PW91 predicts that In2ScAlN4 (R3m) (+1% biaxial strain in the (0001) plane) has a calculated lowest direct bandgap of 1.663 eV.
DFT (PBEsol) gives Al4Cu3Ni (Pmmm, orthorhombic) (+2.4% uniaxial strain along [100]) a V/N of 12.6 Å³/atom.
WC predicts that a nanosheet of HgPbBr4 has a calculated electronic band gap of 2.30 eV.
DFT (PBEsol) gives NbTaC (P3m1, trigonal) (+1.5% biaxial strain in the (11-20) plane) a unit cell dimension a of 3.129 Å, a unit cell dimension c of 5.008 Å, a density ρ of 11.32 g/cm³, an average distance from each atom to its closest neighbor of 2.179 Å, a shortest Ta–X distance (X in the first shell) of 2.176 Å and a longest Ta–neighbour distance in the first coordination sphere of 2.200 Å.
DFT-LDA predicts that ordered Na0.75Rb0.25F (Cmmm, orthorhombic) (Imma order with 42% unlike pairs) (remark: doubtful: it includes the strain energy of another functional's geometry) has an E_f of -2.76 eV atom⁻¹.
DFT (PBE) predicts that BaSrTi2O6 (P4/mmm) (remark: doubtful) has a hole conductivity effective mass (directional harmonic mean) of 1.188 m₀.
DFT (PBEsol) gives CoIrMn2 (C2/m, monoclinic) (+1% biaxial strain in the (001) plane) (remark: not the ground state; doubtful) a total magnetic moment per atom of 0.23 μB per atom.
WC predicts that dreyerite (VBiO4) (at 6 GPa) has a calculated lowest direct bandgap of 2.204 eV.
HSE06 hybrid DFT predicts that NbBiNa2O6 (R3, rhombohedral) has a calculated electronic band gap of 2.55 eV.
MACE-MPA-0 (machine-learned potential) gives TiBi2AlO6 (R3) a C44 of 39.99 GPa, a Poisson's ratio (Hill) of 0.334, an aggregate compressional wave velocity VP of 4.589 km s⁻¹, a shear sound speed (polycrystalline) of 2.291 km s⁻¹ and a Debye characteristic temperature from elastic data of 333.8 K.
LAK predicts that MnP-type FeP has a total magnetic moment per atom of 0.00 μB per atom.
DFT (PBE) predicts that Al3In3Au2Co2 (Pm, monoclinic) (-2.4% biaxial strain in the (001) plane) has a unit cell dimension a of 5.242 Å, a lattice parameter b of 4.219 Å, a unit cell dimension c of 8.019 Å, a density ρ of 8.776 g/cm³, an average distance from each atom to its closest neighbor of 2.540 Å and a shortest Al–X distance (X in the first shell) of 2.412 Å.